First-principles data

We ran r2SCAN on an N dangling bond (backed by two Si) with added F near the interface of Si3N4 on the polar faces of GaN (1.8 Å from the N-face GaN (000-1) interface (interface 2) into the amorphous Si3N4) (remark: one site in one model; a metastable level in HSE06; the glass itself may hold the carrier; a lower structure may be missing; a nearby site is lower; a lower state of another sort isn't counted; the carrier is trapped on other atoms nearby; the same calculation in HSE06 missed its lab check) and found that its thermodynamic charge-state transition energy (+1/0) from the valence band top of GaN is 0.55 eV. We ran TASK on N_O near the Al2O3/GaN(0001) interface (depth 1.1 Å in the amorphous Al2O3 from interface 1 (Ga-polar (0001) GaN/a-Al2O3), site with 2 Al and 1 Ga neighbours) (remark: one site in one model; one charge is only metastable; the glass itself may hold the carrier; includes a wider rearrangement of the stack; not converged with the cell's size; its depth differs with its charge; the same calculation in HSE06 missed its lab check) and found that its thermodynamic charge-state transition energy (+3/+2) from the valence band top of GaN is -0.55 eV.